Calculated properties

- α-Al2O3 in R-3c, interstitial Mo, charge +1, spin 1/2, about Ci symmetry, nucleus: O with 4 Al at 1.87 to 2.17 Å and 1 Mo at 2.12 Å, 2.12 Å from the atom with the most spin, mean of 2 alike: PBEsol on HSE06 geometries ¹⁷O hyperfine coupling (A_xx + A_yy + A_zz)/3 -0.29 MHz, ¹⁷O dipolar hyperfine coupling T (A∥ = a_iso + 2T) -5.88 MHz, ¹⁷O quadrupole coupling constant -1.22 MHz, net spin within the atom's Voronoi cell 0.048 electrons